Randomly distributed substitutional P on Ti sites in Ti (P6_3/mmc, hexagonal) (defect-to-lattice-site ratio 6.2:100) was studied in PBEsol (remark: many defects may have changed form on relaxing; a cell changed shape, which a film might not allow), where its DOS at E_F equals 1.1 states/(eV atom).
Within B2GP-PLYP-D3(BJ)//ωB97X-D3(BJ), the gas-phase dissociative ionization e⁻ + SbMe2(NCO) → SbMe(NCO)⁺ + CH3 + 2 e⁻ (remark: not checked against measurements) is found to have a reaction threshold energy from thermochemistry at 0 K of 10.20 eV.
Within r²SCAN with semicore states, the 24 Zn atoms in amorphous oxide with a metal composition of In:Ga:Zn = 3:1:2 (no defects, quench #2) (remark: such values missed their lab check; a learned potential made the glass) is found to have a mean absolute ⁶⁷Zn quadrupolar coupling constant C_Q over all sites of 20.2 MHz, an average magnitude of C_Q(⁶⁷Zn) for the 20 Zn atoms bonded to 4 O of 20.0 MHz and an average magnitude of C_Q(⁶⁷Zn) for the 4 Zn atoms bonded to 5 O of 21.2 MHz.
Within rev-vdW-DF2, CH3NH2 adsorbed on Si-terminated ZrSi2(021) (axes c < a < b) (remark: this method missed its lab check) is found to have an adsorption energy (negative values indicate binding) of -1.07 eV and a formation energy taking CH4(g), NH3(g) and H2(g) as reference states of -0.04 eV.
Within r²SCAN on PBEsol geometries, a random distribution of tantalum vacancies in TaN (Fm-3m, cubic) (concentration 12% on the tantalum sublattice, 5.8 per 100 sites overall) (remark: the perfect host distorts too) is found to have a DOS at E_F of 0.27 states/(eV atom).
Within scalar-relativistic MP2, the In + W system (two neutral atoms in free space) (lowest-energy state found, separate α and β spatial orbitals) (remark: less sure, as one determinant describes the pair poorly; unlike r2SCAN's) is found to have a 2M_S at R = 1.8 Å of 1.
Within PBE0-D3(BJ)//ωB97X-D3(BJ), the gas-phase dissociation FeMe → Fe + CH3 (remark: not checked against measurements) is found to have a bond dissociation energy (BDE) at 0 K of 1.93 eV.
The Ru_i defect in zinc-blende InP (F-43m, cubic) was studied in DD-RSH-CAM (remark: a lower state may be missing; less sure for a partly filled d or f shell; this method missed its lab check), where its transition level ε(+2/+1) measured from the VBM equals 0.39 eV, its transition level ε(+2/+1) measured down from the CBM equals 1.06 eV, its transition level ε(+1/0) measured from the VBM equals 1.07 eV and its transition level ε(+1/0) measured down from the CBM equals 0.38 eV.
single W atom on freestanding pristine monolayer InSe was studied in rev-vdW-DF2 on r²SCAN+rVV10 geometries (remark: the same calculation in r2SCAN+rVV10 missed its lab check), where its adsorption energy at the most stable site, relative to the isolated atom (positive = bound) equals 4.03 eV and its energy at the top of the pass-through barrier, relative to the atom far from the sheet equals -1.42 eV.
an adlayer of EtCp on Al/Co-terminated CoAl(110) (surface cell area 1.6 nm²) was studied in rev-vdW-DF2, where its Φ(θ = 0.6 nm⁻²) equals 4.42 eV, its mean Bader partial charge summed over each adsorbate, at 0.6 adsorbates per square nanometer equals -1.04 e, its Φ(θ = 1.3 nm⁻²) equals 4.05 eV, its mean Bader partial charge summed over each adsorbate, at 1.3 adsorbates per square nanometer equals -1.10 e, its Φ(θ = 1.9 nm⁻²) equals 3.83 eV and its mean Bader partial charge summed over each adsorbate, at 1.9 adsorbates per square nanometer equals -0.88 e.
the reactant complex of the gas-phase abstraction Ru(CH2CHCHCH2)(PhEt) + CH3 → Ru(cyclo[C(CH2CH2)CHCHCHCHCH])(CH2CHCHCH2) + CH4 (doublet; PhEt: ethylbenzene) was studied in ωB97X-D3(BJ), where its entropy change from the isolated reactants at 298 K and 1 bar equals -106.9 J/(mol K), its Hirshfeld partial charge summed over the first reactant's atoms equals -0.01 e and its net spin population on the first reactant fragment equals 0.02.
the reaction Ru(C2H5)Cp(CO)2* → Ru(CH3CH)Cp(CO)2* + H* on Ru(0001) precovered with 10.1 O per nm² (surface cell area 1.59 nm²) was studied in harmonic transition-state theory on RPBE//rev-vdW-DF2 (remark: the barrier may be too high, as the path starts above the reactants' lowest state; may be too fast, as any rise to the separated fragments isn't counted; the reactant is unbound in this method, so this means little), where its log10 of the forward rate constant in s⁻¹ at 200 °C equals -0.6, its log10 of the forward rate constant in s⁻¹ at 300 °C equals 1.6 and its log10 of the forward rate constant in s⁻¹ at 400 °C equals 3.2.
As on Ge's site next to a vacancy of O in rutile GeO2 (P42/mnm) (in its lowest form at each charge) was studied in HSE06 (remark: not checked against measurements), where its change in charged-state formation energy at E_F = VBM, q = -1, hydrostatic ΔV/V = -1.5% equals 153 meV, its change in charged-state formation energy at E_F = VBM, q = -1, hydrostatic ΔV/V = +1.5% equals -158 meV, its E_form(ε_biax = -2%) − E_form(ε_biax = 0), (001) plane, q = -1, E_F = E_V equals 301 meV, its E_form(ε_biax = +2%) − E_form(ε_biax = 0), (001) plane, q = -1, E_F = E_V equals -271 meV, its formation energy change ΔE_form at the VBM for defect charge -1 (uniaxial stress ∥ [100], -1% strain) equals 44 meV and its formation energy change ΔE_form at the VBM for defect charge -1 (uniaxial stress ∥ [100], +1% strain) equals -36 meV.
tetragonal HfO2 in P42/nmc with Sc at 6.25% of the cation sites, compensating O vacancies at 1.56% and non-compensating O vacancies at 3.12% of the O sites (0 GPa, Hf30Sc2O61 quasirandom supercell, single configuration) was studied in LDA (remark: the same calculation in r2SCAN+rVV10 missed its lab check; the tetragonal cell is distorted, and is tetragonal only on average), where its relative energy with respect to the ferroelectric Pca2_1 phase equals 28.2 meV per formula unit.
the reaction VOBr2(g) + e⁻ → VOBr(g) + Br⁻(g) was studied in PBE0-D3(BJ)//ωB97X-D3(BJ) (remark: not checked against measurements), where its reaction threshold energy from thermochemistry at 0 K equals 0.09 eV.
Within B2GP-PLYP-D3(BJ)//ωB97X-D3(BJ), the InH + NH2 dissociation channel of the isolated InH(NH2) molecule (remark: not checked against measurements) is found to have a bond dissociation energy (BDE) at 0 K of 1.61 eV.
the reaction Ru(Me-amd)2* → Ru(Me-amd)* + Me-amd* on Al-terminated RuAl(100) (Me-amd: N,N'-dimethylacetamidinate) was studied in harmonic transition-state theory on optB88-vdW//rev-vdW-DF2 (remark: the same calculation in rev-vdW-DF2 missed its lab check on barriers; the saddle has no imaginary mode on a rigid slab; the saddle is mainly another motion than the bond's breaking), where its log10 of the forward rate constant in s⁻¹ at 200 °C equals 1.8, its log10 of the forward rate constant in s⁻¹ at 300 °C equals 4.1, its log10 of the forward rate constant in s⁻¹ at 400 °C equals 5.7 and its 300 °C reverse rate constant per site at unit coverages, log10(k/s⁻¹) equals 1.2.
Within r2SCAN, the O_i defect in α-quartz SiO2 (charge 0, C1 symmetry, local vibrational mode: the 2nd highest of 2, mainly a stretch of Si-O, in a phonon gap) (remark: its lab check passed, but had no case like this; may lie within the host's longitudinal optical band) is found to have a harmonic wavenumber of 891 cm⁻¹.
Within r²SCAN-D4//ωB97X-D3(BJ), ion-pair production in the gas phase (e + MoO2H → Mo(O)H⁺ + O⁻ + e) (remark: not checked against measurements) is found to have a reaction threshold energy from thermochemistry at 0 K of 13.20 eV.
wurtzite Al0.75Sc0.25N with Zr on 6.25% of the cation sites and compensating vacancies on 2.08% of the cation sites ((0001) film at +3% biaxial strain, one quasi-random Al32Sc12Zr3N48 cell) was studied in r²SCAN+rVV10 (remark: this method missed its lab check; linear only in small fields; functionals disagree widely), where its k_t^2 equals 86.3 %.
Within DD-PBE0 on HSE06 geometries, the V_O–V_O pair in monoclinic HfO2 (charge +1, spin 1/2, on the O site with 4 Hf at a mean 2.20 Å and the O site with 3 Hf at a mean 2.08 Å, about C1 symmetry, nucleus: Hf with 7 O at 2.04 to 2.25 Å, 3.39 Å from the atom with the most spin) is found to have a Voronoi spin population of the atom of 0.005 electrons.
Se on N's site in beta-Si3N4 (P63/m) (on the N site with 3 Si neighbours at a mean 1.74 Å, net spin 1 μB at charge -2 and 0 μB at charge -3) was studied in HISS (remark: it has rearranged away from the named sites; one charge is never the lowest (negative U); this method missed its lab check), where its transition level ε(−2/−3) measured from the VBM equals 5.09 eV and its transition level ε(−2/−3) measured down from the CBM equals 1.53 eV.
Within PBEsol, HfO2:Eu (Pca2₁, 12.5% cation-site substitution, 3.12% of O sites vacant for charge balance) (0 GPa, Hf28Eu4O62 quasirandom supercell, single configuration) is found to have a mean static relative permittivity at constant strain of 23.8, a clamped static relative permittivity along a (long axis) of 20.7, a strain-clamped static dielectric constant ε_bb of 24.3 and an ε_cc(0) at fixed strain, c being the polar axis of 26.2.
An O atom (bonded to 3 Ga at 1.87 to 1.97 Å) in amorphous In-Ga oxide (In:Ga = 1:5) (defect-free, quenched sample 1) was studied in r2SCAN (remark: such values missed their lab check; a learned potential made the glass), where its ¹⁷O C_Q equals 5.64 MHz and its quadrupolar asymmetry equals 0.10.